- rearranged a-Si3N4 slab with NH2 and NH species, one impact of a neutral 25 eV O atom, incident along the normal, on a line that passes 1.12 Å from N 4.2 Å below the top and 0.41 Å from Si 5.2 Å below the top, slab at 0 K, depths below the host's highest atom, negative above it: r2SCAN molecular dynamics (remark: one trajectory, not a mean; a learned potential made the glass) projectile kinetic energy at 245.6 fs 0.23 eV
- F/Si(100)-(2×1) (two F per dimer, one on each atom), one impact of a neutral 25 eV Ne atom, incident along the normal, on a line that passes 1.31 Å from Si 2.5 Å below the top and 0.63 Å from Si 3.9 Å below the top, slab at 0 K, depths below the host's highest atom, negative above it: r2SCAN molecular dynamics (remark: one trajectory, not a mean) projectile kinetic energy at 26.3 fs 23.44 eV, projectile kinetic energy at 30.7 fs 21.42 eV, projectile kinetic energy at 45.9 fs 4.32 eV, projectile kinetic energy at 69.8 fs 0.75 eV, projectile kinetic energy at 214.7 fs 0.51 eV, projectile kinetic energy at 343.7 fs 0.72 eV
- bare monoclinic HfO2(-111), one impact of a neutral 25 eV He atom, incident along the normal, on a line that passes 0.80 Å from O 1.2 Å below the top and 1.59 Å from Hf 1.2 Å below the top, slab at 0 K, depths below the host's highest atom, negative above it: r2SCAN molecular dynamics (remark: the total energy wasn't well conserved; one trajectory, not a mean) projectile kinetic energy at 13.1 fs 17.74 eV, projectile kinetic energy at 15.2 fs 19.05 eV, projectile kinetic energy at 26 fs 4.94 eV, projectile kinetic energy at 41.7 fs 9.61 eV, projectile kinetic energy at 85.3 fs 2.61 eV, projectile kinetic energy at 179.6 fs 0.46 eV
- a-SiO2 surface model carrying 1.4 free OH per square nanometre, one impact of a neutral 25 eV Kr atom, incident along the normal, aimed at a point 0.1 Å from the highest Si atom, on a line that passes 1.28 Å from O at the top and 1.96 Å from H 0.1 Å above the top, slab at 0 K, at the moment of the greatest force on the projectile: r2SCAN molecular dynamics (remark: the total energy wasn't well conserved; one trajectory, not a mean; a learned potential made the glass) projectile kinetic energy E_k 6.76 eV